Within r2SCAN, a Zn atom (bonded to 4 O; 3.80 Å from the defect) at an O vacancy holding one H (charge +1; as H on metal; the missing O was bonded to 1 In and 3 Zn; nearest metals In at 1.8 Å, Zn at 2.1 Å, Zn at 2.3 Å, Zn at 3.1 Å and Zn at 3.3 Å) in amorphous In-Zn-O with In:Zn = 1:1 (remark: such values missed their lab check; a learned potential made the glass; includes a lasting rearrangement of the glass) is found to have a zinc-67 quadrupolar coupling C_Q of 34.9 MHz and a quadrupolar asymmetry of 0.27.

A substitutional osmium impurity at the tin site in rutile SnO<sub>2</sub> (charge +1, spin 3/2, about D2h symmetry, nucleus: Sn with 6 O at 2.05 to 2.12 Å, 3.72 Å from the atom with the most spin, mean of 4 alike) was studied in r2SCAN on HSE06 geometries (remark: the isotropic part lacks core polarization), where its isotropic ¹¹⁹Sn hyperfine coupling constant A<sub>iso</sub> equals -20.4 MHz and its anisotropic part (A∥ − a)/2 of the ¹¹⁹Sn hyperfine interaction equals -1.68 MHz.

the O interstitial near the amorphous Al<sub>2</sub>O<sub>3</sub>/bixbyite In<sub>2</sub>O<sub>3</sub>(001) interface (2.7 Å into the amorphous Al2O3 from interface 2, bonded to 1 Al + 1 In + 1 O at charge +2, bonded to 3 Al at charge -2) was studied in HISS (remark: one site in one model; the defect moves or rebonds away from this site; not converged with the cell's size; its depth differs with its charge; the same calculation in HSE06 missed its lab check), where its effective correlation energy U for defect charge q = -1 equals -0.34 eV.

Within r2SCAN+rVV10, an N atom (bonded to 4 Al of the surface) of reacted NF3 (split into N (on Al) and 3 × F (on Al)) on clean Al(111) surface (adsorption density 0.91 nm⁻²) (remark: other products may be lower) is found to have a shortest adsorbate–surface N–Al distance of 1.87 Å, a maximum N–Al bond distance to the substrate of 1.96 Å and a vertical distance above the highest heavy atom of the adsorbate-free surface of 0.4 Å.

Interstitial Cl in Au (space group Fm-3m) (another low site, Cl next to 6 Au, 2.06 Å from the nearest ideal Au site) was studied in PBEsol on rescaled r2SCAN geometries (remark: not checked against measurements; the small cell strains the interstitial, raising its energy), where its E − E<sub>ref</sub> (no ZPE, ref. = most stable site in r2SCAN, with Cl adjacent to 4 Au) equals 0.34 eV.

Within binary-encounter-Bethe (BEB) theory on G0W0 levels//ωB97X-D3(BJ), gaseous Al(acac)3 (name: tris(acetylacetonato)aluminium) (remark: not checked against measurements) is found to have a Maxwellian-averaged ionization rate coefficient at an electron temperature of 2 eV of 1.5e-15 m³/s, a Maxwellian-averaged ionization rate coefficient at an electron temperature of 3 eV of 1.1e-14 m³/s, a Maxwellian-averaged ionization rate coefficient at an electron temperature of 5 eV of 6.7e-14 m³/s and a Maxwellian-averaged ionization rate coefficient at an electron temperature of 10 eV of 3.5e-13 m³/s.

Germanium at a substitutional site neighboring copper in an interstitial position in diamond cubic Si (space group #227) (charge 0, spin 1/2, about C2v symmetry, nucleus: Si with 4 Si at 2.35 Å, 4.77 Å from the atom with the most spin, mean of 2 alike) was studied in HSE06 (remark: probably depends on the cell's size; the isotropic part lacks core polarization), where its isotropic ²⁹Si hyperfine parameter A<sub>iso</sub> equals -69.5 MHz and its ²⁹Si anisotropic hyperfine parameter b (with A∥ = a + 2b) equals -2.19 MHz.

NO-for-Se substitution in a free-standing octahedral (1T) PtSe<sub>2</sub> monolayer was studied in r2SCAN+rVV10 (remark: depends on the cell's size; a lower bound, as the guest's own compounds aren't counted; not checked against measurements), where its formation energy of the defect in its neutral state, Pt-rich, with N from N<sub>2</sub> gas and O from O<sub>2</sub> gas equals 0.78 eV and its formation energy of the defect in its neutral state, Se-rich, with N from N<sub>2</sub> gas and O from O<sub>2</sub> gas equals 1.31 eV.

Within r2SCAN on r2SCAN+rVV10 geometries, reacted H2O (split into OH (on Ga) and H (on N)) on clean GaN(10-10) (adsorption density 1.01 nm⁻²) (remark: other products may be lower) is found to have a vacuum-level shift upon adsorption (vs. the adsorbate-free surface) of 0.30 eV.

a parallel bilayer of H-WTe2 on HfS2 in AbC BcB stacking (stacking listed bottom to top, anions in uppercase, layers strained to a common in-plane lattice constant) was studied in HSE06 on r2SCAN+rVV10 geometries (remark: not checked against measurements; rough, as the gap is nearly or fully closed), where its E<sub>VBM</sub>(K) − E<sub>vac</sub> (top side) equals -5.049 eV, its layer-projected weight of the valence band maximum (VBM) on layer 1 from the bottom equals 0.00 %, its layer-projected weight of the valence band maximum (VBM) on layer 2 from the bottom equals 100 %, its energy of the conduction band bottom at M with the top-side vacuum level set to zero equals -4.968 eV, its fraction of the CBM probability density in layer 1 from the bottom equals 99 % and its fraction of the CBM probability density in layer 2 from the bottom equals 1 %.

Within r2SCAN (VASP), substitutional B solute on the In site at a coherent (111) twin boundary in InP (space group #216) (rotational twin, charge state 0) (remark: not checked against measurements; a relaxation didn't converge) is found to have an E<sub>seg</sub> at the site nearest the fault plane, negative for binding of 0.054 eV and a ΔE<sub>seg</sub> (most favorable site near the fault, negative = segregation favored) of -0.017 eV.

the second transition state in the aqueous cleavage of the B-O bond of B(OH)2-OSi(OH)3 (a cluster model of borosilicate glass) by HF2⁻ (1 further explicit water, etchant at 1 mol/L, associative path; at this point: B-O breaks and H transfer) was studied in B3LYP-D4/C-PCM, where its B–O(leaving group) distance equals 1.990 Å and its magnitude of the imaginary vibrational frequency equals 235 1/cm.

CO on α-cristobalite SiO<sub>2</sub>(101) with 4.9 NH<sub>2</sub>/nm² (non-dissociative adsorption, θ = 0.61 nm⁻²) was studied in rev-vdW-DF2//r2SCAN+rVV10 (remark: not checked against measurements; the surface is metastable, as it has a lower form; at best metastable, as a reacted form is lower in r2SCAN+rVV10), where its adsorption energy (negative if bound) equals -0.17 eV.

Within HISS, a substitutional cobalt impurity at the yttrium site in bixbyite Y<sub>2</sub>O<sub>3</sub> (Y site, CN = 6 (O), d<sub>avg</sub> = 2.28 Å, M = 5 μB (q = +3), 6 μB (q = +2)) (remark: the same atoms are lower as another defect; may be a broken-symmetry spin state; the spin is unsure; a lower electronic state was found; such values missed their lab check) is found to have a vertical PL energy, conduction band electron captured by the defect at q = +3 of 4.17 eV.

A substitutional lanthanum impurity at the aluminum site neighboring the oxygen self-interstitial in alpha-Al<sub>2</sub>O<sub>3</sub> (q = -2) was studied in r2SCAN (remark: such values missed their lab check, which had only other elements), where its initial-state Al 2p core-level binding-energy shift relative to the perfect crystal (single atom 1.6 Å from the defect center, lower value of the 2 inequivalent sites at that distance) equals -0.86 eV, its initial-state Al 2p core-level shift (CLS, binding-energy scale) from pristine bulk for one atom in the shell 1.6 Å from the defect center, higher in value of the shell's 2 site classes equals -0.63 eV, its initial-state ΔBE(Al 2p) vs. defect-free crystal (single atom at r = 1.9 Å from defect center) equals -0.48 eV, its initial-state ΔBE(Al 2p) vs. defect-free crystal (single atom at r = 2.4 Å from defect center) equals -0.59 eV, its initial-state ΔBE(Al 2p) vs. defect-free crystal (single atom at r = 3.4 Å from defect center) equals -0.59 eV and its initial-state ΔBE(Al 2p) vs. defect-free crystal (single atom at r = 3.5 Å from defect center) equals -0.42 eV.

A surface Hf atom (bonded to 6 O, and to Cl of the adsorbate; 1.1 Å below the adsorbate-free surface's top heavy atom) beside the adsorbed product of the step O-H* + O-HfCl3* → (O)2HfCl2* + HCl (earlier: HfCl4 binds at O-H and loses Cl as HCl) on (001)-oriented monoclinic HfO<sub>2</sub> after surface hydroxylation (7.6 × 10¹⁴ OH/cm² in bridging sites) (adsorption density 0.95 nm⁻²) was studied in PBEsol ΔSCF on r2SCAN+rVV10 geometries (remark: its lab check passed, but had no case like this; the product may have lower forms; less sure for a transition metal in a compound), where its Hf 4f7/2 CLS relative to the substrate component equals 0.42 eV.